Computed values

When Sr2HgS3 (C2/m, no. 12) (element: Sr) is calculated with r2SCAN, harmonic, the frequency of the lowest-lying optic mode at the Brillouin-zone centre calculated with r2SCAN (negative when imaginary) is 51 cm-1, the highest Γ-point phonon frequency without LO-TO splitting (r2SCAN) is 382 cm-1, the lowest r2SCAN phonon frequency at zone-boundary points q = G/2 (negative if imaginary) is 8 cm-1, the largest imaginary phonon frequency (r2SCAN, given as negative, 0 if none) is 0 cm-1, the r²SCAN maximum phonon frequency ω_max is 408 cm-1 and the r²SCAN mean phonon frequency is 155 cm-1.
When Ba2NdGaO5 (P21, no. 4) is calculated with r²SCAN, the high-frequency dielectric constant is 3.81, the frequency of the lowest Γ-point optical mode is 48 cm-1, the highest Γ-point phonon frequency including LO–TO splitting is 699 cm-1 and the average frequency of the IR-active modes is 94 cm-1.
We ran r2SCAN+rVV10 on Cs2CeBr6 (Fm-3m, no. 225) and found that its atomic volume is 36.8 Å^3/atom.
We ran GGA-PBEsol on Sc2ReTc3 (P63/mmc, no. 194) and found that its electron-phonon-coupling-weighted log-average phonon energy is 16.2 meV, its intrinsic London penetration depth is 64 nm, its superconducting coherence length in the clean limit is 16 nm, its relative width of the superconducting gap distribution on the Fermi surface is 52 % and its λep⟨(ħω)²⟩ is 386 meV².